DFT results

scandium carbide Sc₄C₅ (space group Pbam) | r2SCAN | interband part of Im ε(ω) at a photon energy of 3 eV: 7.6 | interband part of Im ε(ω) at a photon energy of 5 eV: 7.1
scandium manganese carbide ScMn₃C₂ (space group Amm2) | r2SCAN | interband part of Im ε(ω) at a photon energy of 3 eV: 13 | interband part of Im ε(ω) at a photon energy of 5 eV: 8.8
Ta2Pd8Ga (space group Immm) | r2SCAN | interband part of Im ε(ω) at a photon energy of 0.5 eV: 33 | interband part of Im ε(ω) at a photon energy of 0.75 eV: 26 | interband part of Im ε(ω) at a photon energy of 1 eV: 27 | interband part of Im ε(ω) at a photon energy of 1.25 eV: 29 | interband part of Im ε(ω) at a photon energy of 1.5 eV: 25 | interband part of Im ε(ω) at a photon energy of 2 eV: 30
LaNi2Ge2 (space group P4/nmm) | r2SCAN | interband part of Im ε(ω) at a photon energy of 0.5 eV: 71 | interband part of Im ε(ω) at a photon energy of 0.75 eV: 36 | interband part of Im ε(ω) at a photon energy of 1 eV: 26 | interband part of Im ε(ω) at a photon energy of 1.25 eV: 19 | interband part of Im ε(ω) at a photon energy of 1.5 eV: 14 | interband part of Im ε(ω) at a photon energy of 2 eV: 14
Ca-Zn-Ga compound Ca₃Zn₈Ga (space group R3m) | r2SCAN | interband part of Im ε(ω) at a photon energy of 3 eV: 5.5 | interband part of Im ε(ω) at a photon energy of 5 eV: 3.7
Mn-Pd-Au-Zn compound MnPdAuZn (space group I4̄m2) | r2SCAN | interband part of Im ε(ω) at a photon energy of 0.5 eV: 45 | interband part of Im ε(ω) at a photon energy of 0.75 eV: 30 | interband part of Im ε(ω) at a photon energy of 1 eV: 30 | interband part of Im ε(ω) at a photon energy of 1.25 eV: 22 | interband part of Im ε(ω) at a photon energy of 1.5 eV: 17 | interband part of Im ε(ω) at a photon energy of 2 eV: 13
W-Ru compound WRu₃ (space group Imm2) | r2SCAN | interband part of Im ε(ω) at a photon energy of 0.5 eV: 109 | interband part of Im ε(ω) at a photon energy of 0.75 eV: 67 | interband part of Im ε(ω) at a photon energy of 1 eV: 45 | interband part of Im ε(ω) at a photon energy of 1.25 eV: 44 | interband part of Im ε(ω) at a photon energy of 1.5 eV: 42 | interband part of Im ε(ω) at a photon energy of 2 eV: 42
La-Au-Zn compound La₂Au₅Zn₅ (space group Pmmm) | r2SCAN | interband part of Im ε(ω) at a photon energy of 0.5 eV: 97 | interband part of Im ε(ω) at a photon energy of 0.75 eV: 62 | interband part of Im ε(ω) at a photon energy of 1 eV: 31 | interband part of Im ε(ω) at a photon energy of 1.25 eV: 23 | interband part of Im ε(ω) at a photon energy of 1.5 eV: 18 | interband part of Im ε(ω) at a photon energy of 2 eV: 15
palladium iridium telluride Pd₂IrTe₆ (space group P3̄1m) | r2SCAN+rVV10 | interband part of Im ε(ω) at a photon energy of 0.5 eV: 66 | interband part of Im ε(ω) at a photon energy of 0.75 eV: 49 | interband part of Im ε(ω) at a photon energy of 1 eV: 39 | interband part of Im ε(ω) at a photon energy of 1.25 eV: 33 | interband part of Im ε(ω) at a photon energy of 1.5 eV: 25 | interband part of Im ε(ω) at a photon energy of 2 eV: 21
Ba-Hf-Au-Ga compound BaHfAu₂Ga₂ (space group P6̄m2) | r2SCAN | interband part of Im ε(ω) at a photon energy of 0.5 eV: 17 | interband part of Im ε(ω) at a photon energy of 0.75 eV: 14 | interband part of Im ε(ω) at a photon energy of 1 eV: 17 | interband part of Im ε(ω) at a photon energy of 1.25 eV: 20 | interband part of Im ε(ω) at a photon energy of 1.5 eV: 25 | interband part of Im ε(ω) at a photon energy of 2 eV: 15
Mg-Pt-Cu compound Mg₈Pt₂Cu (space group Immm) | r2SCAN | interband part of Im ε(ω) at a photon energy of 0.5 eV: 114 | interband part of Im ε(ω) at a photon energy of 0.75 eV: 74 | interband part of Im ε(ω) at a photon energy of 1 eV: 38 | interband part of Im ε(ω) at a photon energy of 1.25 eV: 23 | interband part of Im ε(ω) at a photon energy of 1.5 eV: 15 | interband part of Im ε(ω) at a photon energy of 2 eV: 11
BaInGe2 (space group Pnma) | r2SCAN | interband part of Im ε(ω) at a photon energy of 0.5 eV: 43 | interband part of Im ε(ω) at a photon energy of 0.75 eV: 27 | interband part of Im ε(ω) at a photon energy of 1 eV: 22 | interband part of Im ε(ω) at a photon energy of 1.25 eV: 21 | interband part of Im ε(ω) at a photon energy of 1.5 eV: 19 | interband part of Im ε(ω) at a photon energy of 2 eV: 24